Relaxed structures from a DFT study of O at the coincidence interface of Cu(111) with W(110)

They can include metastable forms and reference structures, such as a clean host or a free molecule. Learned potentials proposed many of the starting structures, and made any amorphous part.

A periodic cell (Cu120OW64), relaxed in r2SCAN with the first 36 atoms held:
185
Lattice="0 8.7579 0 -12.641 0 0 0 0.7303 21.6054" pbc="T T T"
W -0.008 2.207 18.65
W -1.585 4.397 18.65
W -0.008 6.586 18.65
W -1.585 8.776 18.65
W -6.326 2.131 18.687
W -9.49 2.154 18.694
W -3.163 2.186 18.675
W -7.908 4.32 18.687
W -4.744 4.343 18.694
W -11.07 4.376 18.675
W -9.49 6.533 18.694
W -6.326 6.51 18.687
W -3.163 6.565 18.675
W -7.908 8.699 18.687
W -4.744 8.722 18.694
W -11.07 8.755 18.675
Cu -0.149 0.766 20.852
Cu -2.719 0.875 20.915
Cu -7.755 1.314 20.92
Cu -1.443 2.955 20.852
Cu -11.514 3.065 20.915
Cu -6.479 3.503 20.92
Cu -0.149 5.145 20.852
Cu -2.719 5.254 20.915
Cu -7.755 5.693 20.92
Cu -1.443 7.334 20.852
Cu -11.514 7.444 20.915
Cu -6.479 7.882 20.92
Cu -10.264 1.044 20.977
Cu -5.219 1.21 20.967
Cu -3.969 3.233 20.977
Cu -9.015 3.4 20.967
Cu -10.264 5.423 20.977
Cu -5.219 5.589 20.967
Cu -3.969 7.612 20.977
Cu -9.015 7.779 20.967
Cu -0.158 1.713 1.337
Cu -1.431 3.901 1.333
Cu -0.157 6.093 1.335
Cu -1.432 8.28 1.335
Cu -2.706 1.745 1.369
Cu -10.246 1.813 1.413
Cu -7.736 1.902 1.435
Cu -5.249 1.868 1.435
Cu -11.522 3.938 1.371
Cu -3.987 3.999 1.407
Cu -8.981 4.061 1.438
Cu -6.497 4.091 1.43
Cu -2.707 6.125 1.367
Cu -10.245 6.193 1.411
Cu -7.737 6.283 1.427
Cu -5.251 6.251 1.432
Cu -11.523 8.319 1.372
Cu -8.982 8.441 1.435
Cu -3.986 8.378 1.409
Cu -6.496 8.471 1.432
Cu -1.424 1.039 3.393
Cu -11.534 1.064 3.419
Cu -2.694 3.249 3.407
Cu -0.159 3.234 3.389
Cu -11.531 5.445 3.412
Cu -1.424 5.423 3.385
Cu -3.968 5.47 3.446
Cu -2.694 7.627 3.413
Cu -0.159 7.614 3.393
Cu -9.001 1.121 3.496
Cu -6.487 1.132 3.514
Cu -3.963 1.086 3.454
Cu -10.264 3.283 3.459
Cu -7.742 3.321 3.515
Cu -5.233 3.306 3.487
Cu -9 5.502 3.492
Cu -6.493 5.514 3.501
Cu -10.263 7.666 3.457
Cu -7.743 7.704 3.506
Cu -5.231 7.688 3.494
Cu -1.416 2.502 5.435
Cu -2.68 4.714 5.446
Cu -0.153 4.701 5.437
Cu -1.414 6.887 5.447
Cu -2.677 0.321 5.467
Cu -0.157 0.313 5.459
Cu -10.272 0.365 5.518
Cu -11.538 2.522 5.474
Cu -3.946 2.546 5.493
Cu -10.268 4.744 5.509
Cu -5.229 4.776 5.529
Cu -11.529 6.907 5.468
Cu -3.952 6.928 5.501
Cu -7.74 0.41 5.58
Cu -5.21 0.392 5.557
Cu -9.006 2.58 5.562
Cu -6.475 2.597 5.586
Cu -7.743 4.79 5.575
Cu -9.003 6.964 5.555
Cu -6.484 6.982 5.574
Cu -2.655 1.74 7.492
Cu -0.168 1.723 7.515
Cu -1.401 3.933 7.476
Cu -11.536 3.971 7.51
Cu -3.963 4.044 7.496
Cu -0.138 6.136 7.493
Cu -2.672 6.161 7.495
Cu -11.544 8.342 7.541
Cu -1.404 8.302 7.539
Cu -10.29 1.826 7.572
Cu -5.188 1.891 7.619
Cu -9.01 4.081 7.61
Cu -6.483 4.117 7.643
Cu -10.279 6.211 7.563
Cu -7.743 6.306 7.647
Cu -5.212 6.275 7.601
Cu -3.926 8.389 7.564
Cu -9.011 8.462 7.61
Cu -6.47 8.498 7.646
Cu -7.739 1.925 7.651
Cu -2.809 3.172 9.396
Cu -0.022 3.054 9.528
Cu -1.404 5.412 9.486
Cu -11.51 0.951 9.645
Cu -3.933 1.105 9.632
Cu -10.241 3.317 9.625
Cu -11.517 5.35 9.609
Cu -3.934 5.519 9.6
Cu -2.691 7.553 9.62
Cu -10.258 7.686 9.619
Cu -1.408 0.864 9.671
Cu -9.017 1.278 9.685
Cu -6.458 1.386 9.747
Cu -5.207 3.485 9.685
Cu -9.02 5.659 9.687
Cu -6.457 5.768 9.748
Cu -0.111 7.461 9.661
Cu -5.19 7.85 9.684
Cu -7.745 7.952 9.743
Cu -7.746 3.58 9.756
O -1.552 3.684 10.824
W -11.035 2.194 11.921
W -4.751 2.158 11.936
W -12.595 4.41 11.94
W -9.473 4.358 11.936
W -3.192 4.375 11.935
W -4.739 6.524 11.921
W -11.046 6.56 11.902
W -1.568 6.647 11.906
W -9.464 8.729 11.922
W -6.323 8.706 11.949
W -12.626 8.782 11.924
W -3.165 8.753 11.916
W -7.892 2.134 11.953
W -6.317 4.334 11.96
W -7.893 6.522 11.951
W -1.584 2.108 12.054
W -12.632 2.182 14.18
W -9.477 2.163 14.177
W -6.32 2.15 14.187
W -3.167 2.167 14.187
W -7.9 4.341 14.187
W -11.052 4.37 14.176
W -4.743 4.353 14.183
W -1.578 4.379 14.172
W -9.476 6.545 14.177
W -6.32 6.531 14.186
W -3.162 6.549 14.16
W -12.634 6.564 14.156
W -11.056 8.742 14.166
W -7.9 8.719 14.186
W -4.74 8.724 14.177
W -1.58 8.73 14.195
W -7.902 2.149 16.448
W -11.055 2.174 16.437
W -4.746 2.158 16.449
W -1.582 2.188 16.428
W -6.322 4.337 16.45
W -12.637 4.378 16.424
W -9.48 4.35 16.444
W -3.167 4.366 16.436
W -7.902 6.527 16.449
W -4.743 6.54 16.443
W -11.06 6.557 16.432
W -1.582 6.56 16.425
W -9.481 8.729 16.442
W -6.322 8.717 16.448
W -3.164 8.741 16.436
W 0.001 8.753 16.424

A periodic cell (Cu119OW64), relaxed in r2SCAN with the first 36 atoms held:
184
Lattice="0 8.7579 0 -12.641 0 0 0 0.7303 21.6054" pbc="T T T"
W -0.008 2.207 18.65
W -1.585 4.397 18.65
W -0.008 6.586 18.65
W -1.585 8.776 18.65
W -6.326 2.131 18.687
W -9.49 2.154 18.694
W -3.163 2.186 18.675
W -7.908 4.32 18.687
W -4.744 4.343 18.694
W -11.07 4.376 18.675
W -9.49 6.533 18.694
W -6.326 6.51 18.687
W -3.163 6.565 18.675
W -7.908 8.699 18.687
W -4.744 8.722 18.694
W -11.07 8.755 18.675
Cu -0.149 0.766 20.852
Cu -2.719 0.875 20.915
Cu -7.755 1.314 20.92
Cu -1.443 2.955 20.852
Cu -11.514 3.065 20.915
Cu -6.479 3.503 20.92
Cu -0.149 5.145 20.852
Cu -2.719 5.254 20.915
Cu -7.755 5.693 20.92
Cu -1.443 7.334 20.852
Cu -11.514 7.444 20.915
Cu -6.479 7.882 20.92
Cu -10.264 1.044 20.977
Cu -5.219 1.21 20.967
Cu -3.969 3.233 20.977
Cu -9.015 3.4 20.967
Cu -10.264 5.423 20.977
Cu -5.219 5.589 20.967
Cu -3.969 7.612 20.977
Cu -9.015 7.779 20.967
Cu -0.17 1.709 1.345
Cu -1.445 3.897 1.349
Cu -0.17 6.088 1.347
Cu -1.442 8.276 1.343
Cu -2.719 1.742 1.381
Cu -10.261 1.804 1.421
Cu -7.752 1.89 1.435
Cu -5.261 1.861 1.441
Cu -11.536 3.934 1.381
Cu -3.996 3.991 1.422
Cu -8.999 4.052 1.44
Cu -6.507 4.078 1.438
Cu -2.719 6.12 1.38
Cu -10.26 6.183 1.423
Cu -5.259 6.238 1.442
Cu -7.751 6.27 1.433
Cu -11.537 8.311 1.381
Cu -8.998 8.428 1.444
Cu -3.997 8.372 1.416
Cu -6.51 8.459 1.431
Cu -11.56 1.049 3.436
Cu -1.444 1.03 3.411
Cu -2.712 3.237 3.441
Cu -0.182 3.221 3.411
Cu -11.561 5.427 3.439
Cu -1.444 5.411 3.408
Cu -2.714 7.616 3.433
Cu -0.186 7.6 3.415
Cu -9.027 1.097 3.503
Cu -6.512 1.109 3.511
Cu -3.982 1.072 3.469
Cu -10.291 3.266 3.471
Cu -7.77 3.298 3.509
Cu -5.249 3.288 3.509
Cu -3.982 5.449 3.475
Cu -9.023 5.478 3.505
Cu -6.51 5.487 3.509
Cu -10.292 7.643 3.474
Cu -7.764 7.676 3.514
Cu -5.249 7.666 3.499
Cu -10.311 0.335 5.534
Cu -2.704 0.308 5.495
Cu -0.191 0.296 5.485
Cu -11.57 2.499 5.496
Cu -3.966 2.537 5.517
Cu -1.444 2.49 5.483
Cu -10.31 4.716 5.532
Cu -2.708 4.69 5.499
Cu -0.197 4.673 5.489
Cu -11.58 6.878 5.505
Cu -3.973 6.893 5.525
Cu -1.451 6.86 5.484
Cu -7.776 0.377 5.577
Cu -5.238 0.364 5.554
Cu -9.04 2.551 5.561
Cu -6.51 2.576 5.57
Cu -5.23 4.74 5.575
Cu -7.77 4.757 5.578
Cu -9.041 6.931 5.566
Cu -6.507 6.942 5.578
Cu -2.653 1.686 7.561
Cu -0.192 1.708 7.566
Cu -10.325 1.8 7.581
Cu -5.255 1.838 7.593
Cu -7.777 1.899 7.643
Cu -11.604 3.928 7.563
Cu -1.461 3.905 7.564
Cu -9.065 4.052 7.617
Cu -6.536 4.099 7.63
Cu -2.717 6.093 7.551
Cu -0.222 6.083 7.574
Cu -10.337 6.175 7.584
Cu -5.241 6.231 7.603
Cu -7.78 6.282 7.644
Cu -11.594 8.303 7.564
Cu -3.957 8.336 7.576
Cu -1.441 8.271 7.57
Cu -9.053 8.429 7.617
Cu -6.511 8.476 7.638
O -3.894 3.178 8.101
Cu -11.544 0.942 9.64
Cu -10.302 3.295 9.634
Cu -11.548 5.316 9.641
Cu -3.971 5.469 9.62
Cu -2.709 7.464 9.645
Cu -10.297 7.675 9.629
Cu -1.44 0.797 9.71
Cu -3.966 0.999 9.659
Cu -9.046 1.272 9.691
Cu -6.483 1.355 9.742
Cu -0.17 3.019 9.687
Cu -2.705 3.069 9.707
Cu -5.214 3.46 9.662
Cu -7.774 3.555 9.742
Cu -1.451 5.201 9.697
Cu -9.051 5.646 9.693
Cu -6.495 5.729 9.722
Cu -0.156 7.394 9.697
Cu -5.241 7.784 9.66
Cu -7.781 7.937 9.75
W -11.046 2.182 11.918
W -4.728 2.155 11.933
W -1.569 2.214 11.916
W -9.464 4.339 11.934
W -6.299 4.314 11.92
W -12.623 4.399 11.921
W -3.144 4.385 11.921
W -4.721 6.533 11.921
W -11.041 6.559 11.912
W -1.561 6.591 11.926
W -9.468 8.716 11.928
W -6.307 8.7 11.946
W -12.622 8.778 11.926
W -3.149 8.756 11.92
W -7.886 2.127 11.95
W -7.886 6.506 11.951
W -12.629 2.189 14.165
W -9.473 2.16 14.175
W -6.313 2.153 14.178
W -3.154 2.179 14.164
W -7.894 4.339 14.183
W -11.053 4.366 14.165
W -4.734 4.353 14.17
W -1.573 4.378 14.16
W -9.473 6.539 14.176
W -6.312 6.526 14.177
W -12.632 6.568 14.162
W -3.155 6.559 14.167
W -11.052 8.744 14.166
W -7.893 8.716 14.181
W -4.733 8.728 14.174
W -1.573 8.76 14.162
W -7.901 2.149 16.445
W -11.057 2.178 16.43
W -4.739 2.163 16.441
W -1.58 2.19 16.421
W -6.319 4.34 16.445
W -12.638 4.38 16.422
W -9.478 4.35 16.44
W -3.161 4.368 16.43
W -7.899 6.529 16.445
W -4.74 6.541 16.441
W -11.058 6.557 16.43
W -1.581 6.569 16.42
W -9.479 8.73 16.441
W -6.319 8.718 16.444
W -3.161 8.747 16.431
W -12.638 8.757 16.421

A periodic cell (Cu119OW64), relaxed in r2SCAN with the first 36 atoms held:
184
Lattice="0 8.7579 0 -12.641 0 0 0 0.7303 21.6054" pbc="T T T"
W -0.008 2.207 18.65
W -1.585 4.397 18.65
W -0.008 6.586 18.65
W -1.585 8.776 18.65
W -6.326 2.131 18.687
W -9.49 2.154 18.694
W -3.163 2.186 18.675
W -7.908 4.32 18.687
W -4.744 4.343 18.694
W -11.07 4.376 18.675
W -9.49 6.533 18.694
W -6.326 6.51 18.687
W -3.163 6.565 18.675
W -7.908 8.699 18.687
W -4.744 8.722 18.694
W -11.07 8.755 18.675
Cu -0.149 0.766 20.852
Cu -2.719 0.875 20.915
Cu -7.755 1.314 20.92
Cu -1.443 2.955 20.852
Cu -11.514 3.065 20.915
Cu -6.479 3.503 20.92
Cu -0.149 5.145 20.852
Cu -2.719 5.254 20.915
Cu -7.755 5.693 20.92
Cu -1.443 7.334 20.852
Cu -11.514 7.444 20.915
Cu -6.479 7.882 20.92
Cu -10.264 1.044 20.977
Cu -5.219 1.21 20.967
Cu -3.969 3.233 20.977
Cu -9.015 3.4 20.967
Cu -10.264 5.423 20.977
Cu -5.219 5.589 20.967
Cu -3.969 7.612 20.977
Cu -9.015 7.779 20.967
Cu -0.164 1.698 1.347
Cu -1.437 3.888 1.346
Cu -0.164 6.077 1.346
Cu -1.437 8.267 1.344
Cu -2.71 1.732 1.381
Cu -10.253 1.795 1.417
Cu -5.251 1.849 1.443
Cu -7.74 1.881 1.435
Cu -11.53 3.922 1.382
Cu -8.988 4.041 1.44
Cu -3.988 3.981 1.418
Cu -6.498 4.069 1.436
Cu -2.711 6.111 1.378
Cu -10.252 6.172 1.421
Cu -5.253 6.229 1.44
Cu -7.742 6.259 1.434
Cu -11.53 8.3 1.379
Cu -8.99 8.419 1.44
Cu -6.501 8.449 1.435
Cu -3.989 8.363 1.419
Cu -11.546 1.034 3.433
Cu -1.434 1.017 3.417
Cu -2.701 3.222 3.44
Cu -0.173 3.208 3.414
Cu -11.55 5.413 3.436
Cu -1.436 5.396 3.414
Cu -2.701 7.602 3.434
Cu -0.173 7.586 3.411
Cu -9.014 1.084 3.495
Cu -6.495 1.093 3.514
Cu -3.969 1.059 3.476
Cu -10.278 3.249 3.471
Cu -7.753 3.283 3.512
Cu -5.234 3.271 3.507
Cu -3.971 5.435 3.467
Cu -9.013 5.458 3.503
Cu -6.497 5.471 3.512
Cu -10.281 7.626 3.471
Cu -7.755 7.66 3.51
Cu -5.238 7.651 3.499
Cu -10.294 0.315 5.527
Cu -2.684 0.29 5.501
Cu -0.174 0.278 5.485
Cu -11.562 2.48 5.498
Cu -3.949 2.5 5.541
Cu -1.43 2.467 5.488
Cu -10.299 4.693 5.531
Cu -2.692 4.667 5.502
Cu -0.183 4.655 5.491
Cu -1.43 6.847 5.484
Cu -11.563 6.858 5.501
Cu -3.954 6.88 5.515
Cu -5.22 0.34 5.561
Cu -7.762 0.353 5.566
Cu -9.026 2.531 5.56
Cu -6.487 2.541 5.577
Cu -7.755 4.729 5.582
Cu -5.222 4.718 5.564
Cu -9.028 6.904 5.561
Cu -6.496 6.922 5.573
Cu -2.678 1.693 7.585
Cu -0.192 1.677 7.572
Cu -10.323 1.774 7.577
Cu -5.186 1.82 7.639
Cu -7.771 1.868 7.614
Cu -11.595 3.901 7.563
Cu -3.937 3.94 7.597
Cu -1.449 3.854 7.589
Cu -9.046 4.026 7.615
Cu -6.493 4.045 7.638
Cu -2.676 6.084 7.551
Cu -0.197 6.053 7.574
Cu -10.323 6.153 7.581
Cu -7.764 6.245 7.638
Cu -5.213 6.207 7.6
Cu -1.425 8.249 7.575
Cu -11.579 8.283 7.562
Cu -3.917 8.341 7.57
Cu -9.037 8.401 7.606
Cu -6.486 8.447 7.617
Cu -11.54 0.914 9.647
Cu -10.305 3.275 9.627
Cu -11.547 5.293 9.639
Cu -3.953 5.431 9.619
Cu -2.664 7.413 9.628
Cu -10.284 7.659 9.628
Cu -5.171 7.75 9.58
Cu -1.465 0.783 9.701
Cu -9.06 1.254 9.683
Cu -6.562 1.391 9.666
Cu -2.808 2.962 9.678
Cu -0.183 2.977 9.691
Cu -5.261 3.475 9.678
Cu -1.455 5.117 9.716
Cu -9.046 5.639 9.685
Cu -6.49 5.745 9.74
Cu -0.152 7.369 9.69
Cu -7.756 7.932 9.729
Cu -7.787 3.563 9.752
O -4.713 0.696 10.7
W -11.048 2.178 11.914
W -1.559 2.197 11.925
W -9.477 4.334 11.922
W -12.62 4.386 11.915
W -3.145 4.364 11.905
W -7.889 6.517 11.947
W -4.739 6.476 11.925
W -11.05 6.554 11.907
W -1.576 6.591 11.91
W -9.458 8.706 11.932
W -6.304 8.694 11.928
W -3.148 8.754 11.892
W 0 8.765 11.918
W -7.897 2.121 11.956
W -4.713 2.231 11.987
W -6.322 4.317 11.953
W -12.632 2.187 14.161
W -9.475 2.159 14.174
W -6.315 2.151 14.183
W -3.15 2.18 14.168
W -7.897 4.34 14.184
W -11.054 4.365 14.165
W -4.733 4.365 14.192
W -1.574 4.381 14.158
W -9.477 6.537 14.174
W -6.317 6.536 14.176
W -12.634 6.565 14.155
W -3.153 6.561 14.154
W -11.054 8.745 14.161
W -7.897 8.716 14.184
W -4.731 8.731 14.166
W -1.572 8.755 14.159
W -11.057 2.177 16.428
W -7.9 2.151 16.448
W -4.739 2.162 16.442
W -1.577 2.192 16.424
W -6.319 4.342 16.446
W -12.639 4.38 16.42
W -9.479 4.353 16.44
W -3.16 4.371 16.429
W -7.901 6.529 16.445
W -4.738 6.549 16.441
W -11.059 6.559 16.43
W -1.579 6.569 16.419
W -9.479 8.73 16.44
W -6.32 8.72 16.446
W -3.157 8.748 16.429
W -12.638 8.759 16.418

A periodic cell (Cu119OW64), relaxed in r2SCAN with the first 36 atoms held:
184
Lattice="0 8.7579 0 -12.641 0 0 0 0.7303 21.6054" pbc="T T T"
W -0.008 2.207 18.65
W -1.585 4.397 18.65
W -0.008 6.586 18.65
W -1.585 8.776 18.65
W -6.326 2.131 18.687
W -9.49 2.154 18.694
W -3.163 2.186 18.675
W -7.908 4.32 18.687
W -4.744 4.343 18.694
W -11.07 4.376 18.675
W -9.49 6.533 18.694
W -6.326 6.51 18.687
W -3.163 6.565 18.675
W -7.908 8.699 18.687
W -4.744 8.722 18.694
W -11.07 8.755 18.675
Cu -0.149 0.766 20.852
Cu -2.719 0.875 20.915
Cu -7.755 1.314 20.92
Cu -1.443 2.955 20.852
Cu -11.514 3.065 20.915
Cu -6.479 3.503 20.92
Cu -0.149 5.145 20.852
Cu -2.719 5.254 20.915
Cu -7.755 5.693 20.92
Cu -1.443 7.334 20.852
Cu -11.514 7.444 20.915
Cu -6.479 7.882 20.92
Cu -10.264 1.044 20.977
Cu -5.219 1.21 20.967
Cu -3.969 3.233 20.977
Cu -9.015 3.4 20.967
Cu -10.264 5.423 20.977
Cu -5.219 5.589 20.967
Cu -3.969 7.612 20.977
Cu -9.015 7.779 20.967
Cu -0.127 1.71 1.342
Cu -1.4 3.902 1.345
Cu -0.126 6.088 1.341
Cu -1.4 8.282 1.343
Cu -2.673 1.749 1.385
Cu -10.208 1.805 1.409
Cu -7.694 1.896 1.435
Cu -11.49 3.931 1.373
Cu -3.947 4 1.43
Cu -8.939 4.054 1.433
Cu -6.451 4.085 1.444
Cu -2.673 6.127 1.382
Cu -10.207 6.184 1.411
Cu -7.692 6.275 1.432
Cu -11.488 8.311 1.372
Cu -8.942 8.432 1.434
Cu -3.949 8.382 1.425
Cu -6.454 8.466 1.44
Cu -5.206 1.867 1.454
Cu -5.206 6.246 1.451
Cu -1.358 1.04 3.412
Cu -11.465 1.054 3.416
Cu -2.627 3.25 3.447
Cu -0.094 3.228 3.402
Cu -11.463 5.434 3.417
Cu -1.36 5.42 3.409
Cu -2.627 7.632 3.434
Cu -0.093 7.606 3.397
Cu -8.931 1.106 3.493
Cu -6.417 1.125 3.527
Cu -3.893 1.092 3.49
Cu -10.193 3.271 3.452
Cu -7.667 3.309 3.517
Cu -5.154 3.304 3.527
Cu -8.926 5.484 3.493
Cu -6.412 5.503 3.525
Cu -3.893 5.471 3.487
Cu -10.196 7.649 3.457
Cu -7.672 7.689 3.513
Cu -5.16 7.688 3.514
Cu -10.176 0.338 5.514
Cu -2.577 0.34 5.502
Cu -0.05 0.304 5.462
Cu -11.434 2.505 5.474
Cu -1.312 2.5 5.47
Cu -10.169 4.715 5.511
Cu -2.58 4.715 5.505
Cu -0.05 4.692 5.453
Cu -11.437 6.884 5.481
Cu -3.849 6.949 5.538
Cu -1.316 6.889 5.462
Cu -7.643 0.388 5.586
Cu -5.116 0.397 5.588
Cu -8.904 2.555 5.553
Cu -6.37 2.587 5.607
Cu -3.839 2.557 5.568
Cu -7.629 4.765 5.587
Cu -5.103 4.77 5.595
Cu -8.908 6.933 5.554
Cu -6.379 6.968 5.59
Cu -0.024 1.712 7.529
Cu -11.418 3.927 7.535
Cu -1.262 3.929 7.509
Cu -0.031 6.108 7.529
Cu -2.545 6.181 7.531
Cu -1.274 8.317 7.529
Cu -10.162 1.778 7.563
Cu -2.5 1.811 7.584
Cu -7.609 1.901 7.646
Cu -8.888 4.035 7.602
Cu -10.173 6.156 7.565
Cu -7.621 6.276 7.643
Cu -5.079 6.303 7.634
Cu -11.424 8.302 7.556
Cu -8.899 8.412 7.603
Cu -3.795 8.458 7.612
Cu -5.047 1.914 7.678
Cu -3.76 4.035 7.656
Cu -6.326 4.111 7.68
Cu -6.345 8.493 7.667
Cu -1.321 5.343 9.528
Cu -1.214 0.854 9.643
Cu -12.565 2.997 9.591
Cu -10.1 3.208 9.626
Cu -11.384 5.25 9.646
Cu -3.812 5.672 9.638
Cu -10.116 7.58 9.625
Cu -2.523 7.637 9.604
Cu -11.352 0.872 9.671
Cu -8.862 1.192 9.65
Cu -3.665 1.393 9.696
Cu -7.615 3.543 9.737
Cu -8.878 5.572 9.655
Cu -12.626 7.382 9.685
Cu -7.608 7.918 9.725
Cu -6.312 1.441 9.773
Cu -5.011 3.582 9.756
Cu -6.324 5.819 9.766
Cu -5.008 8.03 9.754
O -1.654 3.638 10.688
W -7.926 2.143 11.945
W -11.077 2.207 11.919
W -3.2 4.35 11.893
W -9.511 4.37 11.924
W -0.034 4.401 11.895
W -7.924 6.526 11.943
W -4.765 6.516 11.932
W -11.084 6.565 11.905
W -1.601 6.633 11.899
W -9.498 8.742 11.909
W -3.198 8.745 11.907
W -0.015 8.78 11.918
W -4.788 2.145 11.96
W -1.626 2.112 11.982
W -6.341 4.33 11.96
W -6.36 8.703 11.96
W -1.605 4.369 14.146
W -0.019 6.56 14.146
W -6.346 2.149 14.192
W -9.503 2.167 14.171
W -3.187 2.163 14.174
W -0.02 2.186 14.16
W -7.925 4.342 14.181
W -4.765 4.347 14.178
W -11.081 4.372 14.162
W -9.501 6.547 14.17
W -6.343 6.528 14.185
W -3.185 6.539 14.153
W -11.081 8.746 14.161
W -7.925 8.721 14.185
W -4.762 8.718 14.181
W -1.603 8.733 14.176
W -7.917 2.15 16.446
W -11.072 2.176 16.43
W -4.757 2.156 16.448
W -1.595 2.187 16.419
W -6.335 4.336 16.447
W -9.496 4.352 16.438
W -3.178 4.363 16.43
W -0.012 4.377 16.417
W -7.917 6.527 16.446
W -4.755 6.536 16.443
W -11.075 6.557 16.427
W -1.595 6.558 16.417
W -9.496 8.73 16.439
W -6.335 8.715 16.448
W -3.175 8.738 16.431
W -0.013 8.753 16.418

A slab (Cu120OW64), relaxed in r2SCAN with the first 36 atoms held:
185
Lattice="0 8.7579 0 -12.641 0 0 0 0 32.29" pbc="T T F"
W -1.585 0.018 13.183
W -6.325 2.131 13.22
W -9.49 2.154 13.227
W -3.163 2.186 13.208
W -0.008 2.207 13.183
W -7.908 4.32 13.22
W -4.744 4.343 13.227
W -11.07 4.376 13.208
W -1.585 4.397 13.183
W -9.49 6.533 13.227
W -6.325 6.51 13.22
W -3.163 6.565 13.208
W -0.008 6.586 13.183
W -7.908 8.699 13.22
W -4.744 8.722 13.227
W -11.07 8.755 13.208
Cu -0.149 0.766 15.385
Cu -2.719 0.875 15.448
Cu -1.443 2.955 15.385
Cu -11.514 3.065 15.448
Cu -0.149 5.145 15.385
Cu -2.719 5.254 15.448
Cu -1.443 7.334 15.385
Cu -11.514 7.444 15.448
Cu -10.264 1.044 15.509
Cu -5.218 1.21 15.499
Cu -7.754 1.314 15.452
Cu -3.969 3.233 15.509
Cu -9.015 3.4 15.499
Cu -6.479 3.503 15.452
Cu -10.264 5.423 15.509
Cu -5.218 5.589 15.499
Cu -7.754 5.693 15.452
Cu -3.969 7.612 15.509
Cu -9.015 7.779 15.499
Cu -6.479 7.882 15.452
O -1.588 3.765 5.258
W -3.168 4.379 6.439
W -0.008 4.381 6.436
W -12.633 0.001 6.495
W -1.588 2.13 6.479
W -11.054 2.176 6.515
W -7.908 2.17 6.508
W -4.76 2.172 6.521
W -9.49 4.366 6.503
W -6.323 4.363 6.505
W -11.062 6.542 6.5
W -4.754 6.541 6.503
W -7.906 6.553 6.504
W -1.588 6.638 6.511
W -9.479 8.739 6.504
W -6.336 8.738 6.506
W -3.181 8.754 6.5
W -9.487 2.171 8.696
W -6.327 2.168 8.699
W -3.169 2.179 8.685
W -0.006 2.181 8.679
W -11.061 4.369 8.702
W -7.907 4.355 8.698
W -4.752 4.366 8.708
W -1.587 4.366 8.666
W -6.329 6.547 8.7
W -3.174 6.547 8.685
W -9.485 6.55 8.698
W -0.001 6.551 8.681
W -11.065 8.742 8.694
W -7.907 8.735 8.703
W -4.749 8.738 8.701
W -1.587 8.743 8.697
W -1.588 2.191 10.947
W -0.004 4.376 10.949
W -1.588 6.56 10.946
W -0.006 8.753 10.949
W -11.066 2.175 10.964
W -7.907 2.157 10.975
W -4.747 2.162 10.973
W -6.325 4.343 10.972
W -9.488 4.353 10.97
W -3.17 4.367 10.959
W -7.907 6.531 10.975
W -4.747 6.546 10.972
W -11.066 6.558 10.963
W -9.487 8.733 10.97
W -6.327 8.723 10.972
W -3.168 8.745 10.958
Cu -11.53 0.289 17.525
Cu -1.433 0.256 17.495
Cu -0.162 2.446 17.495
Cu -2.706 2.477 17.525
Cu -1.433 4.635 17.495
Cu -11.53 4.668 17.526
Cu -0.162 6.825 17.495
Cu -2.706 6.856 17.525
Cu -3.984 0.345 17.56
Cu -8.988 0.401 17.577
Cu -6.496 0.429 17.568
Cu -10.252 2.537 17.56
Cu -7.739 2.619 17.568
Cu -5.247 2.589 17.577
Cu -3.984 4.724 17.56
Cu -8.988 4.78 17.577
Cu -6.496 4.808 17.568
Cu -10.252 6.916 17.56
Cu -7.739 6.998 17.568
Cu -5.247 6.968 17.577
Cu -11.539 1.788 19.587
Cu -9.005 1.826 19.637
Cu -6.491 1.833 19.643
Cu -3.967 1.807 19.613
Cu -1.431 1.773 19.57
Cu -10.271 3.999 19.615
Cu -7.746 4.023 19.643
Cu -5.232 4.014 19.635
Cu -2.698 3.976 19.586
Cu -0.166 3.963 19.57
Cu -11.539 6.167 19.587
Cu -9.005 6.205 19.637
Cu -6.491 6.212 19.643
Cu -3.967 6.186 19.613
Cu -1.431 6.152 19.57
Cu -0.166 8.342 19.57
Cu -10.271 8.378 19.615
Cu -7.746 8.402 19.644
Cu -5.232 8.393 19.635
Cu -2.698 8.355 19.586
Cu -0.168 1.06 21.645
Cu -1.432 3.249 21.644
Cu -0.168 5.44 21.645
Cu -1.432 7.629 21.643
Cu -10.281 1.079 21.678
Cu -7.752 1.09 21.706
Cu -5.225 1.086 21.693
Cu -2.696 1.067 21.655
Cu -11.545 3.258 21.658
Cu -9.016 3.277 21.697
Cu -6.489 3.279 21.705
Cu -3.96 3.267 21.674
Cu -2.696 5.446 21.655
Cu -10.281 5.458 21.679
Cu -7.752 5.469 21.706
Cu -5.225 5.465 21.693
Cu -11.545 7.637 21.658
Cu -3.96 7.646 21.674
Cu -9.016 7.656 21.697
Cu -6.489 7.658 21.705
Cu -11.546 0.335 23.718
Cu -3.958 0.34 23.732
Cu -1.431 0.33 23.706
Cu -10.283 2.531 23.735
Cu -5.223 2.535 23.748
Cu -2.694 2.523 23.716
Cu -0.168 2.52 23.707
Cu -11.546 4.714 23.718
Cu -3.958 4.719 23.732
Cu -1.431 4.709 23.706
Cu -10.283 6.91 23.735
Cu -5.223 6.914 23.748
Cu -2.694 6.902 23.716
Cu -0.168 6.899 23.707
Cu -9.018 0.346 23.75
Cu -6.488 0.348 23.757
Cu -7.753 2.538 23.759
Cu -9.018 4.725 23.75
Cu -6.488 4.727 23.758
Cu -7.753 6.916 23.758
Cu -11.547 1.794 25.764
Cu -9.019 1.803 25.79
Cu -6.484 1.804 25.795
Cu -3.952 1.798 25.774
Cu -1.428 1.791 25.753
Cu -10.284 3.988 25.778
Cu -7.752 3.994 25.797
Cu -5.217 3.991 25.787
Cu -2.689 3.983 25.761
Cu -0.167 3.981 25.754
Cu -11.547 6.173 25.764
Cu -9.019 6.181 25.79
Cu -6.484 6.183 25.795
Cu -3.952 6.177 25.774
Cu -1.428 6.17 25.753
Cu -10.284 8.367 25.778
Cu -7.752 8.373 25.796
Cu -5.217 8.37 25.787
Cu -2.689 8.362 25.761
Cu -0.167 8.36 25.755
